First-principles data

We ran SevenNet-0 (machine-learned potential) on orthorhombic CoVSe4 (Cmmm) and found that its softest optical mode frequency at q = 0 (negative if unstable) is -98.80 1/cm.
We ran TASK on trigonal SnGeSSe3 (P3m1) and found that its hole conductivity effective mass (directional harmonic mean) is 0.471 m0.
When trigonal MgZn5Se3Te3 (P3m1) (+3.38% shear strain between [11-20] and [0001]) is calculated with CHGNet 0.3.0 (machine-learned potential), the softest optical mode frequency at q = 0 (negative if unstable) is 14.98 1/cm.
We ran PET-OMat-S (machine-learned potential) on tetragonal CrMoO6 (P4/mmm) (remark: without LO-TO splitting) and found that its highest-frequency Γ mode without LO–TO splitting is 675 1/cm.
When orthorhombic Ru2Cl5Br (Amm2) (-3% biaxial strain in the (001) plane) is calculated with PBE+D3(BJ), the maximum first-shell Br–neighbour separation r_max is 2.481 Å and the relative change in the (001) interplanar spacing is 2.063 %.
We ran r2SCAN meta-GGA on Pd (Fm-3m) (at 6 GPa) and found that its density of states within about 0.2 eV of the Fermi energy is 2.006 states/eV per atom, its Fermi velocity averaged over the Fermi surface is 3.030 10⁵ m/s and its Tm is 1842 K. Measurements on Pd (Fm-3m) at ambient pressure find a melting point of 1550 °C (rounded to nearest 10 C).
We ran PBE+D4 on orthorhombic GaAl2PAs2 (Imm2) (remark: doubtful) and found that its average electron effective mass is 0.22 m0.
We ran MS2 on an atomically thin sheet of hafnium silicon telluride (HfSiTe) (+1% biaxial strain in its plane) and found that its WF is 4.81 eV.